Simulation summary

α-Nb2C (Pnma, orthorhombic)
functional: vdW-DF-cx
volume: 13.9 Å3/atom

Sn4Se3S (Pm-3m, cubic)
functional: r2SCAN meta-GGA
VRH shear modulus G: 31.34 GPa
VRH Young's modulus: 79.36 GPa
C11: 139.0 GPa
C12: 15.27 GPa
C44: 19.14 GPa
Poisson's ratio (Voigt–Reuss–Hill average): 0.266

KRbCu2O3 (R-3m), at 3 GPa
functional: DFT-LDA
volume: 19.2 Å3/atom

PdCoOS (R3m, rhombohedral), +2% biaxial strain in the (11-20) plane
functional: PET-MAD-S 1.6 (machine-learned potential)
total energy per atom referenced to zero strain: 11.04 meV atom⁻¹
average in-plane stress (tensile positive): 6.808 GPa

TiWC2 (Pmm2)
functional: LAK
ΔH_f: -0.07 eV/atom

InGaTe2 (I222, orthorhombic), -1% biaxial strain in the (010) plane
functional: DFT (PBEsol)
total energy per atom referenced to zero strain: 1.194 meV atom⁻¹
average in-plane stress (tensile positive): -0.640 GPa

In2AuGaP4 (Pmm2, orthorhombic)
functional: PET-MAD-S 1.6 (machine-learned potential)
lowest Γ-point phonon frequency excluding acoustic modes (imaginary reported as negative): 59.03 cm⁻¹

InGa3Al2P2As4 (P1, triclinic), +2% uniaxial strain along [100], other dimensions held
functional: DFT (PBEsol)
avg. NN distance r_NN: 2.423 Å
smallest first-neighbour distance of arsenic: 2.443 Å
longest As–X distance (X = first-shell neighbor): 2.618 Å

Sc2Sb2Se3Te3 (Cm, monoclinic)
functional: SevenNet-0+D3(BJ) (machine-learned potential)
ΔH_f: -0.81 eV/atom

LiLaSb2O7 (I-4m2)
functional: PET-OMat-S (machine-learned potential)
lowest Γ-point phonon frequency excluding acoustic modes (imaginary reported as negative): 103.5 cm⁻¹

GeSn (Fm-3m, cubic)
functional: DFT (PBEsol)
volume: 23.2 Å3/atom

WMoC2 (Pmm2, orthorhombic), -1.6% uniaxial strain along [010]
functional: DFT (PBE)
volume: 10.3 Å3/atom